First-principles data

formula	space group	system	functional	remark	result
free-standing (101) slab of tetragonal (P42/nmc) Hf0.5Zr0.5O2 with 6 cation layers	-	hkl w.r.t. the 3.6 × 3.6 × 5.2 Å cell, planes alternately Hf and Zr, clean surfaces, 2 Sc_Hf and 1 V_O in a 45 Å² lateral cell, dopants at the film centre	one-shot HSE06 on r2SCAN+rVV10 orbitals and geometries	not checked against measurements; the doped film is only metastable; the k-mesh can miss a band edge	ionization energy of the surface with the higher vacuum level 7.89 eV; ionization energy of the surface with the lower vacuum level 7.52 eV; χ (face with higher E_vac) 2.42 eV; E_vac − E_CBM on the side where the vacuum level is lower 2.05 eV; calculated energy band gap (counting any surface states) 5.5 eV
intact Ga–O bond close to the SiO2/polar-face GaN interface	-	0.0 Å into the GaN from interface 1, the Ga face, (0001), of GaN against SiO2, total charge 0, reaction: among the atoms of Ga-O + HF, a step that breaks Ga-O, Ga-F and O-H and forms Ga-F, Ga-O and O-H	r²SCAN	one path at one site in one model; may include a change elsewhere in the stack; not checked against measurements	energy of the initial state with respect to the neutral site plus free HF -1.11 eV; EFS − E(site⁰) − E(HF, gas) -1.76 eV
dissociation of adsorbed I2 into 2 adsorbed I atoms on Al/Rh-terminated RhAl(110)	-	-	harmonic transition-state theory on RPBE//rev-vdW-DF2	no saddle, as the path falls straight to the products; a reactant or product has no intact minimum	log10 of the reverse reaction rate per site in s⁻¹ at unit coverages and 300 °C -6.3
adsorbed atomic Cl on Si-terminated, (112)-oriented tetragonal WSi2 predosed with Br to a coverage of 6.4 × 10¹⁴ atoms/cm²	-	lateral cell area: 1.24 nm²	rev-vdW-DF2	the surface itself rearranges; the layer rearranges into a higher form than its reference, and a lower one may exist; the layer has a lower arrangement that the search missed	net charge of the adsorbed species by Bader analysis -0.71 e; work-function difference between the surface with and without the adsorbate -0.08 eV; largest harmonic frequency of the adsorbed species 344 cm^-1
polar orthorhombic HfO2 (space group 29) with cation-site La at 6.25% and compensating O vacancies on 1.56% of the O sublattice	-	-2% biaxially strained (001) film, disorder represented by a single Hf30La2O63 SQS, concerted polarization flip along the tetragonal pathway	r2SCAN+rVV10	this method missed its lab check; the tetragonal structure is distorted; real films switch at far lower fields	intrinsic switching field from the maximum slope of the energy path, forward 22.5 MV/cm; ideal coercive field from the steepest point of the switching energy profile, backward 9.8 MV/cm
loss of one H atom from adsorbed N2H4 to the Ru(0001) surface, leaving NH2NH* and H*, at a CO precoverage of 9.8 per nm²	-	lateral cell area: 1.02 nm²	harmonic transition-state theory on RPBE//rev-vdW-DF2	-	log10 kf(200 °C) in s⁻¹ 1.5; log10 kf(300 °C) in s⁻¹ 3.6; log10 kf(400 °C) in s⁻¹ 5.0; log10 of the reverse reaction rate per site in s⁻¹ at unit coverages and 300 °C -0.5
cubic C (carbon)	Fd-3m	substitutional Zr atom, charge -1, spin 1/2, about D2d symmetry, nucleus: Zr with 12 C at 1.93 to 2.60 Å, part of the defect and with the most spin	DD-PBE0 on HSE06 geometries	hardly checked against measurements for such a metal; much of the isotropic part may be the PAW potential's error; the isotropic part is numerically unsure by about 3 MHz; the orbital term is left out, and may be large; the isotropic part lacks core polarization	isotropic component of the ⁹¹Zr hyperfine tensor 64.4 MHz
β-silicon nitride	-	defect pair of substitutional C on the N site and a N vacancy, on N bonded to 3 Si at 1.73 Å on average and N bonded to 3 Si at 1.74 Å on average, magnetization 0 μB per cell at charge +2 and 1 μB per cell at charge +1, not the lowest-energy form at charge +1	HSE06 + one-dimensional multiphonon theory	one charge is never the lowest (negative U); such values missed their lab check badly, and real capture can be far faster	hole capture cross-section σp at 300 K via direct multiphonon emission, defect charge q = +1 before capture 4.9e-18 cm²; hole capture cross-section σp at 150 K via direct multiphonon emission, defect charge q = +1 before capture 4e-19 cm²; hole capture cross-section σp at 450 K via direct multiphonon emission, defect charge q = +1 before capture 1.5e-17 cm²; Cp (300 K, direct multiphonon capture, defect charge q = +1 before capture) 5.7e-11 cm³/s; Ea(σp) near 300 K, q = +1 before capture 0.08 eV
alpha-Al2O3	R-3c	Ca on Al's site next to interstitial Cu, charge +2, spin 1, about C1 symmetry, nucleus: O with 1 Cu at 1.92 Å and 4 Al at 1.93 to 2.13 Å, 1.92 Å from the atom with the most spin	HSE	-	¹⁷O principal hyperfine coupling constant (smallest in magnitude) -4.10 MHz; intermediate-magnitude principal value of the ¹⁷O hyperfine tensor -4.16 MHz; ¹⁷O HFC principal value Aii (greatest in magnitude) -47.8 MHz; core-polarisation term of the isotropic ¹⁷O HFCC 11.4 MHz
Ti substituting for Ru at the metastable form of the coincidence interface of RuAl(110) with O-terminated α-quartz SiO2(0001)	-	solute on an Ru site 0.7 Å from the interface, one per 1.26 nm², 10:6 cell match, 0° rotation, SiO2 strain 1.1% and -1%	r²SCAN	not checked against measurements; an idealized interface, with no sites tried inside the SiO2; the partner has distorted; the clean interface may be only metastable; the host has moments that may be an artifact; the interface was relaxed in a higher electronic state	E_seg vs. substitutional solute in bulk RuAl (E_seg < 0: segregation favored) -1.82 eV
the transition state of the gas-phase protolysis ZrCl3I + HI → ZrCl2I2 + HCl	-	singlet path	ωB97X-D3(BJ)	-	forming H–Cl bond length 1.61 Å; Mayer bond index for the forming H-Cl bond 0.37
the gas-phase protolysis Si(CH3)3(N(CH3)2) + CH3CH2OH → Si(CH3)2(N(CH3)2)(OCH2CH3) + CH4	-	-	transition-state theory with Eckart tunneling on ωB97M-V//ωB97X-D3(BJ)	this method missed its lab check on rates	log10(k∞/cm³ molecule⁻¹ s⁻¹) at 100 °C -40.1; log10(k∞/cm³ molecule⁻¹ s⁻¹) at 200 °C -35.0; log10(k∞/cm³ molecule⁻¹ s⁻¹) at 300 °C -31.6; log10(k∞/cm³ molecule⁻¹ s⁻¹) at 400 °C -29.2
amorphous SiO2 with an areal fluorine density of 4.1 atoms/nm²	-	etch step (*O)2SiF2 + CF2(g) → (*O)SiF2-CF2-*O (CF2 inserting into the Si-O back bond; once the site has reacted with 1 HF), initial-state bond distances from one Si at the site: 1.56 and 1.57 Å to F, 1.60 and 1.60 Å to O, with the 1.60 Å bond breaking, surface cell of 1.45 nm²	HSE06-D3(BJ)//r2SCAN+rVV10	not checked against measurements; one patch of a glass that a learned potential made; one site of one small amorphous model; the surface is metastable, as it has a lower form	initial-state adsorption energy Ead (negative for binding) -0.23 eV; energy of the product state with respect to the non-interacting reactants -0.85 eV
ZnSe (zinc(II) selenide)	-	defect pair of substitutional Al on the Zn site and a H interstitial, charge 0, C3v symmetry, local vibrational mode: the highest of 3, mainly a stretch of Al-H	r²SCAN	the neighbours' giving way would lower it by roughly 2%	1D anharmonic fundamental frequency along this mode 1660 cm^-1; ν_anh(0→2) 3269 cm^-1; anharmonic fundamental frequency with H replaced by D 1201 cm^-1; anharmonic isotopic frequency ratio ν_H/νD 1.382; relative anharmonic shift from the harmonic wavenumber -3.1 %
β-gallium(III) oxide	C2/m	substitutional Tc on the Ga site, charge +1, spin 3/2, on the Ga site with 6 O at a mean 2.00 Å, about Cs symmetry, nucleus: Ga with 6 O at 1.92 to 2.13 Å, 3.1 Å from the atom with the most spin, mean of 2 alike	HSE	the isotropic part lacks core polarization	principal value of A(⁶⁹Ga) closest to zero 33.5 MHz; ⁶⁹Ga principal hyperfine coupling constant (second largest in magnitude) 33.6 MHz; ⁶⁹Ga A-tensor eigenvalue of largest magnitude 37.4 MHz
TiN/o-HfO2/TiN stack in short circuit ((001)-oriented Pca2_1 film, Ti-terminated (111) electrodes)	-	8 cation planes thick, rock-salt TiN strained to fit the film, abrupt single-domain model, polarization counted from cubic fluorite, with 1 O removed for each outermost cation at its top interface, polarized away from the top interface	PBEsol on r2SCAN+rVV10 geometries	not checked against measurements	top-interface n-type SBH change from its stoichiometric value 0.16 eV
AlAs	F-43m	S on As's site at the Al core of the 90° Shockley partial, Burgers vector 1/6⟨112⟩, line along ⟨110⟩, glide plane (111), core structure: glide set, with the double-period reconstruction, one defect per 16.1 Å of line	r²SCAN	-	distance between sulfur and its closest atom in the bulk, charge +1 2.47 Å; Löwdin atomic charge on S in the bulk (q = +1) -0.24 e
amorphous In-Ga-Zn oxide (In:Ga:Zn = 1:1:2)	-	O atom (bonded to 2 In and 2 Zn; 3.84 Å from the defect) at an O vacancy (charge 0; the missing O was bonded to 1 In, 1 Ga and 2 Zn; nearest metals Zn at 1.8 Å, In at 1.9 Å, Zn at 1.9 Å, Ga at 2.5 Å and Zn at 3.4 Å)	r²SCAN	not checked against measurements; a learned potential made the glass; with the core hole its sign may differ	O 1s BE shift (initial state only) vs. mean O BE of the defect-free film -0.45 eV; change in the atom's initial-state O 1s binding energy on introducing the defect -0.17 eV
orthorhombic antimony sulfide	-	substitutional Cl on the S site, substitutional on Wyckoff letter c (multiplicity 4), antimony coordination number 3, mean neighbour distance 2.75 Å	r2SCAN+rVV10	-	dNN(Cl–Sb) at q = +1 2.75 Å; off-centre displacement of the Cl atom at charge +1 0.05 Å; dNN(Cl–Sb) at q = -1 2.52 Å; off-centre displacement of the Cl atom at charge -1 0.13 Å
amorphous In-Ga mixed oxide with a molar In-to-Ga ratio of 1:1	-	O atom (bonded to 3 In; 3.34 Å from the defect) at interstitial H (charge -1; as H on metal; nearest metals Ga at 1.5 Å, In at 2.3 Å, Ga at 3.2 Å, In at 3.3 Å and Ga at 3.3 Å)	LAK on r2SCAN geometries	such values missed their lab check; a learned potential made the glass; usually not the lowest form at this charge	C_Q(¹⁷O) 5.50 MHz
pristine Pt(111)	-	Mo atom (in F5Mo; bonded to 5 F, and to Pt of the surface) of the adsorbed product of the step MoF6 → MoF5* + F*, adsorbed at an areal density of 0.94/nm²	r2SCAN+rVV10	the program warned about the relaxation's electronic state; the product may have lower forms	length of the shortest molybdenum–fluorine bond 1.84 Å; max. Mo-F bond distance 1.88 Å; interatomic distance of the Mo-Pt bond (adsorbate to substrate) 2.46 Å; perpendicular height above the outermost heavy atom of the adsorbate-free substrate 2.7 Å
clean bixbyite In2O3(111) surface	-	surface O atom (bonded to 2 In, and to Ti of the adsorbate; 0.1 Å below the adsorbate-free surface's top heavy atom) beside reacted TiCl4 (split into Cl3Ti (on In and O) and Cl (on In)), adsorbed at an areal density of 0.56/nm²	r2SCAN on r2SCAN+rVV10 geometries	other products may be lower	atoms-in-molecules (AIM) charge on O in the ground state -1.17 e; net Bader charge of the core-ionized oxygen atom, core-hole charge included -0.77 e
amorphous oxide with a metal composition of In:Ga:Zn = 1:3:2	-	O atom (bonded to 2 Ga and 1 Zn; 2.12 Å from the defect) at an O vacancy holding one H (charge +1; as H on metal; the missing O was bonded to 2 Ga and 1 Zn; nearest metals Ga at 1.8 Å, Zn at 2.0 Å, Ga at 2.8 Å, Zn at 3.3 Å and Ga at 3.5 Å)	LAK on r2SCAN geometries	such values missed their lab check; a learned potential made the glass; includes a lasting rearrangement of the glass	C_Q(¹⁷O) 4.77 MHz
amorphous oxide with a metal composition of In:Ga:Zn = 3:2:1	-	O atom (bonded to 2 In, 1 Ga and 1 Zn; 3.98 Å from the defect) at interstitial H (charge +1; as a hydroxyl; nearest metals In at 2.4 Å, In at 2.6 Å, Ga at 3.0 Å, In at 3.1 Å and In at 3.3 Å)	LAK on r2SCAN geometries	such values missed their lab check; a learned potential made the glass	C_Q(¹⁷O) 2.79 MHz
the reaction Rh(CH2CHCHCH)(Cp)* → Rh(Cp)* + CH2CHCHCH* on Rh(100)	-	-	RPBE//rev-vdW-DF2	an adsorbate's ring lies on the surface, and has nearly left its metal; the barrier may be too low, as DFT didn't follow the whole path	activation barrier relative to the adsorbed reactant 0.64 eV
cubic CoSi2 (cobalt disilicide)	Fm-3m	C1 fluorite lattice, fully relaxed shear along [11-2] on the (111) plane	r²SCAN	-	Si–Si distance for the most elongated Si–Si neighbor pair under 0% shear strain 2.656 Å; Si–Si distance for the most elongated Si–Si neighbor pair under 1.4% shear strain 2.671 Å; Si–Si distance for the most elongated Si–Si neighbor pair under 3.5% shear strain 2.693 Å; Si–Si distance for the most elongated Si–Si neighbor pair under 7% shear strain 2.734 Å; Si–Si distance for the most elongated Si–Si neighbor pair under 10.5% shear strain 2.781 Å; Si–Si distance for the most elongated Si–Si neighbor pair under 14% shear strain 2.835 Å
bare Co(0001) surface	-	reaction CCTBA → CO* + C11H10Co2O5* (dissociative adsorption), lateral cell area of 0.84 nm²	RPBE//r2SCAN+rVV10	not checked against measurements	pre-reaction adsorption energy, negative when bound 0.23 eV; overall reaction energy, from the separated reactants to the product 0.24 eV; best-site reaction energy, separated reactants to product (best of the sites found) -0.75 eV
otherwise clean GaN(10-10), strained by +1.5% in its plane	-	reaction NH3(g) + CH3* → NH2* + CH4(g) (exchange with a surface group; the molecule's H atom bonds to the surface group's C atom, and the rest of the molecule stays on the surface) at a surface Ga atom, a neighbouring N bears H, 1.35 nm² cell	transition-state theory on rev-vdW-DF2//r2SCAN+rVV10	not checked against measurements	log10 of the number of barrier crossings per second per free site from the gas at 1 Torr, 700 °C 1.5; log10 of the number of barrier crossings per second per free site from the gas at 1 Torr, 900 °C 1.6; log10 of the number of barrier crossings per second per free site from the gas at 1 Torr, 1100 °C 1.7; log10(k/s⁻¹) from the adsorbed state at 700 °C 5.6; log10(k/s⁻¹) from the adsorbed state at 900 °C 6.9; log10(k/s⁻¹) from the adsorbed state at 1100 °C 7.8
amorphous InGaZnO4 with a surface OH density of 6.9 nm⁻²	-	band of the bend of OH bonded to Ga and In (one mode per cell) at the reacting site before the step O-HfCl3* + H2O → O-HfCl2(OH)* + HCl (earlier: HfCl4 binds at O-H and loses Cl as HCl), A_cell = 1.2 nm²	rev-vdW-DF2	not checked against measurements; one small patch, and a learned potential made the glass; other bonds also changed, which the equation doesn't show	surface-normal component of the infrared intensity per cell 6.8 km/mol
c-boron nitride	-	Mo interstitial, electrically neutral, 1x10^20 defects/cc	PBEsol (partly with r2SCAN force constants) + T-matrix and Boltzmann transport	the same calculation in r2SCAN missed its lab check; from a small supercell, whose images affect the defect strongly	lattice thermal conductivity at 300 K with defect scattering from force-constant changes only (defect mass neglected) 203 W/(m·K)
hydrogen interstitial (H_i) in amorphous In-W oxide with In:W = 5:1	-	18 sampled electron trap sites, EF at the CBM	HSE	a learned potential made the glass; not checked against measurements; single trapped electrons weren't searched, and may be lower in hybrids	percentage of sites whose stable charge state is +1 94 %; percentage of sites whose stable charge state is -1 6 %
amorphous In-Zn mixed oxide with a molar In-to-Zn ratio of 1:1	-	O atom (bonded to 4 In; 3.13 Å from the defect) at an O vacancy (charge 0; the missing O was bonded to 3 In; nearest metals In at 2.0 Å, In at 2.3 Å, In at 2.6 Å, Zn at 3.2 Å and Zn at 3.3 Å)	HSE06 on r2SCAN geometries	such values missed their lab check; a learned potential made the glass; it may ionize in a larger cell	C_Q(¹⁷O) -3.04 MHz